DD-PBE0 on HSE06 geometries run on diamond cubic Si [Fd-3m], Ga on Si's site next to interstitial Cr, charge +1, spin 2, about Cs symmetry, nucleus: Si with 4 Si at 2.33 to 2.36 Å, 4.85 Å from the atom with the most spin, mean of 2 alike (remark: the isotropic part lacks core polarization) finished: ²⁹Si a_iso = -5.90 MHz, anisotropic ²⁹Si hyperfine constant b (A∥ = a + 2b) = -0.50 MHz
DD-PBE0 on HSE06 geometries run on 3C-SiC [No. 216], Mn(Si) center, 3C polytype, charge 0, spin 3/2, about Cs symmetry, nucleus: Si with 4 C at 1.87 to 1.89 Å, 3.12 Å from the atom with the most spin, mean of 2 alike (remark: the isotropic part lacks core polarization) finished: ²⁹Si a_iso = -14.2 MHz, anisotropic ²⁹Si hyperfine constant b (A∥ = a + 2b) = -1.02 MHz